{"compound": "SnSe2", "space_group": "Ibam", "method": "r2SCAN+rVV10", "calculated minimum direct band gap [eV]": 1.78, "calculated E_g (with SOC) [eV]": 1.45, "lab value": "SnSe2 (CdI2 type (C6), P-3m1): smallest direct gap = 1.62 eV (direct transition, optical absorption), band gap = 1.0 eV (indirect)"}
{"compound": "K2RaSnTe4", "space_group": "I-42m", "method": "HSE06", "calculated minimum direct band gap [eV]": 1.57, "calculated E_g (with SOC) [eV]": 1.43, "calculated spin-orbit-corrected direct band-gap energy [eV]": 1.53}
{"compound": "Rb3CuHg2F9", "space_group": "C2/m", "method": "HSE06", "calculated minimum direct band gap [eV]": 2.98, "calculated E_g (with SOC) [eV]": 2.59}
{"compound": "AcFe2O8Rh", "space_group": "P2/m", "method": "HSE06", "calculated minimum direct band gap [eV]": 1.29}
{"compound": "Cl5HgLiRb2", "space_group": "Cmc2_1", "method": "r2SCAN+rVV10", "calculated minimum direct band gap [eV]": 3.05, "calculated E_g (with SOC) [eV]": 2.97}
{"compound": "Sr2Zn2AsP2", "space_group": "C2/m", "method": "HSE06", "calculated minimum direct band gap [eV]": 0.70, "calculated E_g (with SOC) [eV]": 0.63}
{"compound": "Br6CeLiNa", "space_group": "P-31c", "method": "HSE06", "calculated minimum direct band gap [eV]": 2.58, "calculated E_g (with SOC) [eV]": 2.35, "calculated spin-orbit-corrected direct band-gap energy [eV]": 2.35}
{"compound": "AgF5Ir", "space_group": "C2/c", "method": "HSE06", "calculated minimum direct band gap [eV]": 2.07}
{"compound": "BaCdGa4O8", "space_group": "Imm2", "method": "HSE06", "calculated minimum direct band gap [eV]": 4.10, "calculated E_g (with SOC) [eV]": 4.05}
{"compound": "TbCuW2O8", "space_group": "P-1", "method": "HSE06", "remark": "4f levels left out", "calculated minimum direct band gap [eV]": 2.81, "calculated E_g (with SOC) [eV]": 2.70, "calculated spin-orbit-corrected direct band-gap energy [eV]": 2.75}
{"compound": "Re2O3(PO4)2", "space_group": "Pnma", "method": "HSE06", "calculated minimum direct band gap [eV]": 2.04, "calculated E_g (with SOC) [eV]": 1.92}
{"compound": "BrHfI5Tl2", "space_group": "I4mm", "method": "HSE06", "calculated minimum direct band gap [eV]": 2.68, "calculated E_g (with SOC) [eV]": 2.43, "calculated spin-orbit-corrected direct band-gap energy [eV]": 2.43}
{"compound": "As2FrNa5", "space_group": "Immm", "method": "r2SCAN+rVV10", "calculated minimum direct band gap [eV]": 0.16, "calculated E_g (with SOC) [eV]": 0.12, "calculated spin-orbit-corrected direct band-gap energy [eV]": 0.12}
{"compound": "Sr4SnTe5", "space_group": "I4/mmm", "method": "HSE06", "calculated minimum direct band gap [eV]": 1.22, "calculated E_g (with SOC) [eV]": 1.08, "calculated spin-orbit-corrected direct band-gap energy [eV]": 1.08}
{"compound": "BiMnNaSe3", "space_group": "P2_1/m", "method": "r2SCAN+rVV10", "calculated minimum direct band gap [eV]": 1.59, "calculated E_g (with SOC) [eV]": 0.98}
{"compound": "C4H14Na2O9S4", "space_group": "Pc", "method": "HSE06", "calculated minimum direct band gap [eV]": 5.35, "calculated E_g (with SOC) [eV]": 5.34}
{"compound": "As3Cd2Mg2Rb", "space_group": "R-3m", "method": "HSE06", "calculated minimum direct band gap [eV]": 0.85, "calculated E_g (with SOC) [eV]": 0.77}
{"compound": "F8Sn3", "space_group": "P2_1/c", "method": "HSE06", "calculated minimum direct band gap [eV]": 4.65, "calculated E_g (with SOC) [eV]": 4.49, "calculated spin-orbit-corrected direct band-gap energy [eV]": 4.64}
{"compound": "Ba3CeMnS6", "space_group": "R-3c", "method": "HSE06", "calculated minimum direct band gap [eV]": 1.11}
{"compound": "CSScY", "space_group": "P6_3mc", "method": "r²SCAN", "calculated minimum direct band gap [eV]": 0.72}
{"compound": "skutterudite Co2Ge3S3", "space_group": "R-3", "method": "HSE06", "calculated minimum direct band gap [eV]": 1.40, "calculated E_g (with SOC) [eV]": 1.19}
{"compound": "GaSe2", "space_group": "P1", "method": "HSE06", "calculated minimum direct band gap [eV]": 2.15, "calculated E_g (with SOC) [eV]": 2.01}
{"compound": "MgMoO12P3Ti", "space_group": "R3c", "method": "HSE06", "calculated minimum direct band gap [eV]": 1.40}
{"compound": "AcKS4Ti", "space_group": "P2_1/m", "method": "HSE06", "calculated minimum direct band gap [eV]": 3.23, "calculated E_g (with SOC) [eV]": 3.14, "calculated spin-orbit-corrected direct band-gap energy [eV]": 3.22}